DFT results

Li2HgOBr2 [Cmc21]; r2SCAN+rVV10; theoretical density 5.17 g/cm³; E_compound − E_competing phases -10 meV atom⁻¹; cohesive energy per atom 2.98 eV atom⁻¹
K2Be(CN2)2 [I-42d]; r2SCAN; theoretical density 2.04 g/cm³; cohesive energy per atom 5.03 eV atom⁻¹
K2AgP [Cmcm]; r2SCAN+rVV10; theoretical density 3.29 g/cm³; E_compound − E_competing phases -45 meV atom⁻¹; cohesive energy per atom 2.58 eV atom⁻¹
Li2ScCuAl4 [P4/mmm]; PBE; theoretical density 3.01 g/cm³; E_compound − E_competing phases 72 meV atom⁻¹; cohesive energy per atom 3.33 eV atom⁻¹; density of states at the Fermi energy 0.43 per eV per atom
AgAl2AsSe2 [I-4m2]; r2SCAN+rVV10; theoretical density 4.59 g/cm³; E_compound − E_competing phases 35 meV atom⁻¹; cohesive energy per atom 3.84 eV atom⁻¹
silicon nitride imide (Si2N3H) [Cmc21]; r2SCAN; theoretical density 2.74 g/cm³; E_compound − E_competing phases -20 meV atom⁻¹; cohesive energy per atom 5.43 eV atom⁻¹
PbY2Te4 [P2/m]; r2SCAN+rVV10; theoretical density 6.02 g/cm³; E_compound − E_competing phases 35 meV atom⁻¹; cohesive energy per atom 4.42 eV atom⁻¹
YbThNi2Sn [Imm2]; r2SCAN; theoretical density 10.38 g/cm³; E_compound − E_competing phases 72 meV atom⁻¹; cohesive energy per atom 4.63 eV atom⁻¹; density of states at the Fermi energy 0.68 per eV per atom
Na2NiP2 [Cmcm]; r2SCAN; theoretical density 2.88 g/cm³; E_compound − E_competing phases 16 meV atom⁻¹; cohesive energy per atom 3.24 eV atom⁻¹
β-Na2ThF6; r2SCAN; theoretical density 5.54 g/cm³; cohesive energy per atom 5.32 eV atom⁻¹
BaHfAs2 [P63/mmc]; r2SCAN+rVV10; theoretical density 7.43 g/cm³; E_compound − E_competing phases -36 meV atom⁻¹; cohesive energy per atom 5.05 eV atom⁻¹; density of states at the Fermi energy 0.15 per eV per atom
potassium hexafluorohafnate (K2HfF6) [P-3m1]; r2SCAN; theoretical density 4.38 g/cm³; E_compound − E_competing phases 25 meV atom⁻¹; cohesive energy per atom 5.17 eV atom⁻¹ [expt.: K2HfF6 (C2/c): density 4.76 g/cm³]